Calculated properties

Calculations on B2 CoGa (space group Pm-3m) (lattice fixed to that of CoAl) with DFT (PBEsol) yield a mean distance to the nearest neighbour of 2.444 Å and a mean distance from the Ga site to its 8 nearest neighbours of 2.444 Å.
With DFT (PBEsol), we obtain for N3VZr2 (space group I4/mmm) (lattice fixed to that of HfZr2N3) a mean distance to the nearest neighbour of 2.185 Å and a mean distance from the V site to its 6 nearest neighbours of 2.255 Å.
With r2SCAN meta-GGA, we obtain for cubic perovskite KO3Ta ((001) plane strained biaxially by -3.6%, remaining dimensions unchanged) a mean distance to the nearest neighbour of 2.100 Å, a shortest distance from K to its first shell of neighbours of 2.724 Å and a longest distance from K to its first shell of neighbours of 2.775 Å.
Calculations on TiSiC2 (space group P3m1) (+2.25% uniaxial strain along [11-20], other dimensions held) with r2SCAN meta-GGA yield a mean distance to the nearest neighbour of 1.923 Å, a shortest distance from Ti to its first shell of neighbours of 1.983 Å and a longest distance from Ti to its first shell of neighbours of 2.127 Å.
With DFT (PBEsol), we obtain for Ta (space group Im-3m) ((001) plane strained biaxially by +3%, remaining dimensions unchanged) a mean distance to the nearest neighbour of 2.900 Å, a shortest distance from Ta to its first shell of neighbours of 2.900 Å and a longest distance from Ta to its first shell of neighbours of 2.900 Å.
Calculations on MoTiN2 (space group P-6m2) (on the lattice of HfTiN2) with DFT (PBEsol) yield a mean distance to the nearest neighbour of 2.182 Å and a mean distance from the Mo site to its 6 nearest neighbours of 2.180 Å.
With DFT (PBEsol), we obtain for NTi (space group Fm-3m) (lattice fixed to that of TiC) a mean distance to the nearest neighbour of 2.147 Å and a mean distance from the N site to its 6 nearest neighbours of 2.147 Å.
With DFT (PBEsol), we obtain for AgAlPtRu (space group I-4m2) (lattice fixed to that of TiRuAgAl) a mean distance to the nearest neighbour of 2.640 Å and a mean distance from the Pt site to its 12 nearest neighbours of 2.767 Å.
Calculations on AlAs (space group F-43m) (on the lattice of AlP) with DFT (PBEsol) yield a mean distance to the nearest neighbour of 2.369 Å and a mean distance from the As site to its 4 nearest neighbours of 2.369 Å.
Calculations on C3HfTaW (space group I4mm) (lattice fixed to that of TaNbWC3) with r2SCAN meta-GGA yield a mean distance to the nearest neighbour of 2.207 Å and a mean distance from the Hf site to its 6 nearest neighbours of 2.231 Å.
With DFT (PBEsol), we obtain for CaSe (space group Fm-3m) (lattice fixed to that of PbSe) a mean distance to the nearest neighbour of 3.049 Å and a mean distance from the Ca site to its 6 nearest neighbours of 3.049 Å.
With DFT (PBEsol), we obtain for Sc2Si2O7 (space group C2/m) (on the lattice of Y2Si2O7) a mean distance to the nearest neighbour of 1.760 Å and a mean distance from the Sc site to its 6 nearest neighbours of 2.224 Å.